Calculated properties

- Ta₂WPt [Ama2, #40]: EAM (force field) transverse speed of sound in a polycrystal 2.092 km/s, elastic Debye temperature 269.6 K
- NaLuPo₂ (112̄0) [R3̄m, #166], 8.8 Å film: PBEsol+D3 electron affinity 3.18 eV
- ScTeI [P3m1], sheet, 1 layer: r2SCAN+D3(BJ) cleavage energy 0.28 J/m2
- Hg₂Zn₄S₃Se₃ [P3m1, #156], Cd_{Hg} center (site 2 of 2), 1 in 8: optB88-vdW (remark: doubtful: it includes the strain energy of another functional's geometry) substitution energy -0.75 eV